- uncovered (0001) face of cobalt, surface Co atom (bonded to H and 9 Co; level with the adsorbate-free surface's top heavy atom; one of 3 alike) beside reacted EtSH (split into C2H5S (on Co) and H (on Co)), surface concentration Γ = 1.19 nm⁻²: r2SCAN on r2SCAN+rVV10 geometries (remark: other products may be lower) ground-state q_Bader(Co) 0.11 e, Bader atomic charge q(Co) in the core-hole final state, hole charge counted -0.02 e, on-site spin magnetic moment μ_s of Co (ground state, no core hole) 1.82 Bohr magnetons, spin moment on the cobalt atom in the core-hole final state 0.48 Bohr magnetons
- CoSi2(111) (bare, Si-Co-Si termination), surface Co atom (bonded to H and 7 Si; 0.5 Å below the adsorbate-free surface's top heavy atom) beside reacted SiHMe3 (split into C3H9Si (on Co) and H (on Co and Si)), surface concentration Γ = 0.91 nm⁻²: r2SCAN on r2SCAN+rVV10 geometries (remark: other products may be lower) ground-state q_Bader(Co) -0.91 e, Bader atomic charge q(Co) in the core-hole final state, hole charge counted -0.65 e